DFT results

Formula, Space group, Method, Result
orthorhombic La-Cu-In compound La2Cu3In5, Ibam, r2SCAN, "plasma energy ħω_p 4.07 eV; r.m.s. Fermi speed 5.80 ×10⁵ m/s; electrical resistivity times electron MFP 18.5 ×10⁻¹⁶ Ω m²; ω_p,min 4.00 eV; max. plasma freq. 4.11 eV; product of resistivity and electron mean free path along the most favourable axis 17.8 ×10⁻¹⁶ Ω m²"
SrZn(SeO4)2, R-3, r2SCAN, NN Se–O separation 1.65 Å; NN Zn–O separation 2.10 Å; NN Sr–O separation 2.87 Å
monoclinic SrMgGe2O6, C2/c, r2SCAN, n(Ge 4s) per atom summed over filled states 0.5; occupied Ge 4s band centre relative to the VBM -6.89 eV; n(Ge 4p) per atom summed over filled states 1.0; occupied Ge 4p band centre relative to the VBM -3.52 eV; n(O 2p) per atom summed over filled states 5.2; occupied O 2p band centre relative to the VBM -1.76 eV
monoclinic Ca-Mg-Zn compound Ca3Mg2Zn2, C2/m, r2SCAN, incompressibility 32 GPa
hexagonal Y-Ag-In compound YAgIn, P-6m2, r2SCAN, σ_abs/V for a small spherical nanoparticle in water at λ = 400–700 nm 21 μm²/μm³; σ_abs/V for a small spherical nanoparticle in water at λ = 700–1350 nm 7.0 μm²/μm³
orthorhombic ScRhP (scandium rhodium phosphide), Pnma, r2SCAN, V/N 15.1 A^3/atom
orthorhombic CuNiPdO4 (copper nickel palladium oxide), Imma, r2SCAN+U, hull distance 25 meV atom⁻¹; ρ 6.46 g/cm3
tetragonal Zr2Ni2InSb (zirconium nickel indium antimonide), I-42d, HSE06, theoretical smallest valence-to-conduction band separation at the same k-point 0.57 eV; theoretical E_g^SOC 0.57 eV; theoretical minimum direct band gap with spin-orbit coupling 0.57 eV